{"formula": "distrontium copper trioxide (Sr2CuO3)", "sg": "#71", "case": "+1% biaxial strain in the (010) plane", "xc": "optB88-vdW", "D(E) averaged from about 0.2 eV below to about 0.2 eV above EF [states/eV per atom]": 0.123}
{"formula": "AlGaPd2Ag4", "sg": "#187", "xc": "LAK", "D(E) averaged from about 0.2 eV below to about 0.2 eV above EF [states/eV per atom]": 0.365}
{"formula": "TaTiSb", "sg": "#139", "xc": "LDA", "D(E) averaged from about 0.2 eV below to about 0.2 eV above EF [states/eV per atom]": 0.619}
{"formula": "NiIr2", "sg": "#164", "case": "+1% uniaxial strain along [11-20]", "xc": "PBEsol", "D(E) averaged from about 0.2 eV below to about 0.2 eV above EF [states/eV per atom]": 1.310, "average vF [10⁵ m/s]": 3.885, "max. atomic spin moment ms [Bohr magnetons]": 0.033, "ΔE vs. the undeformed cell [meV/atom]": 2.041, "σ_uniaxial (tensile > 0) [GPa]": 4.812}
{"formula": "PdIr2Si2", "sg": "#127", "xc": "HSE06", "D(E) averaged from about 0.2 eV below to about 0.2 eV above EF [states/eV per atom]": 0.251}
{"formula": "Si5C", "sg": "#156", "case": "on the lattice of Ge5C", "xc": "vdW-DF2", "D(E) averaged from about 0.2 eV below to about 0.2 eV above EF [states/eV per atom]": 0.072}
{"formula": "AlCo2Ge2", "sg": "#164", "case": "-1% biaxial strain in the (0001) plane", "xc": "HSEsol+SOC", "D(E) averaged from about 0.2 eV below to about 0.2 eV above EF [states/eV per atom]": 0.237, "ΔE vs. the undeformed cell [meV/atom]": 2.315, "average in-plane normal stress (+ tensile, − compressive) [GPa]": -3.022}
{"formula": "AgRhHf4", "sg": "#123", "xc": "r²SCAN+SOC", "D(E) averaged from about 0.2 eV below to about 0.2 eV above EF [states/eV per atom]": 0.517}